Computed values

TaSi2 (tantalum disilicide) [P6_222], substitutional K impurity at the Si site, rich limits set by the pure elements or spontaneous vacancies, ignoring other compounds by PBEsol on r2SCAN geometries (remark: not checked against measurements) -> heat of solution of bulk potassium at the Ta-rich limit 5.77 eV, heat of solution of bulk potassium at the Si-rich limit 6.64 eV
in-plane B diffusion along the coincidence interface between Cu(111) and Si-terminated 3C-SiC(111), matched at 13:9 surface cells, rotated by 13.9°, SiC strained by -1.4% and -1.4% by r2SCAN (remark: this method missed its lab check; an idealized interface) -> segregation energy relative to the most stable site in bulk Cu (negative = favourable) -0.99 eV
wurtzite gallium(III) nitride [P6_3mc], substitutional As impurity at the N site, neutral by HSE06 (partly with r2SCAN force constants) + T-matrix (remark: not checked against measurements) -> lowest resonant phonon-scattering frequency, sharp or broad, from the scattering phase shifts 3.5 THz
Hf (hafnium metal) [P6_3/mmc], Ir diffusion via vacancies, on Hf's site, paired with a vacancy of Hf by r2SCAN (remark: not checked against measurements) -> Em in the (001) plane 1.00 eV, upper limit on the migration energy for diffusion in all three dimensions 1.18 eV, peak energy of the highest impurity–vacancy exchange step, measured from the most strongly bound impurity–vacancy pair 1.00 eV, vacancy–solute binding energy, positive for attraction 0.21 eV
zinc-blende gallium(III) arsenide, pair made of H at an interstitial site and a substitutional Se impurity at the As site, in its lowest form at each charge by HSE06 -> hydrostatic strain-induced shift in formation energy for charge state q = 0 at ΔV/V = -1.5% 48 meV, hydrostatic strain-induced shift in formation energy for charge state q = 0 at ΔV/V = +1.5% -49 meV, formation energy relative to the unstrained crystal at -2% biaxial strain in the (001) plane, most stable orientation, defect charge 0 72 meV, formation energy relative to the unstrained crystal at +2% biaxial strain in the (001) plane, most stable orientation, defect charge 0 -77 meV, ΔE_form (-1% strain, uniaxial stress ∥ [110], q = 0, most stable orientation) 11 meV, ΔE_form (+1% strain, uniaxial stress ∥ [110], q = 0, most stable orientation) -27 meV
the reaction Al(CH3CH(CH2)CH3)Cl* → AlCl* + CH3CH(CH2)CH3* on Al/Ru-terminated RuAl(110) by RPBE//rev-vdW-DF2 (remark: this method puts whole depositions too far uphill) -> reaction energy with each species adsorbed separately -0.16 eV
HfN (hafnium mononitride) [Fm-3m], self-supporting film (orientation (100), thickness 1.13 nm), 5 atomic layers by RPBE on rescaled r2SCAN geometries -> DOS at EF 0.319 states/(eV atom)
gaseous TeMe(NCO), name: (isocyanato)(methyl)tellurium by G0W0@ωB97X-D3(BJ)//ωB97X-D3(BJ) (remark: not checked against measurements) -> binding energy of the occupied level numbered 2 from the HOMO, degenerate sets counted once 10.7 eV, binding energy of the occupied level numbered 3 from the HOMO, degenerate sets counted once 11.5 eV, binding energy of the occupied level numbered 4 from the HOMO, degenerate sets counted once 12.4 eV, binding energy of the occupied level numbered 5 from the HOMO, degenerate sets counted once 14.6 eV, binding energy of the occupied level numbered 6 from the HOMO, degenerate sets counted once 15.2 eV, binding energy of the occupied level numbered 7 from the HOMO, degenerate sets counted once 15.7 eV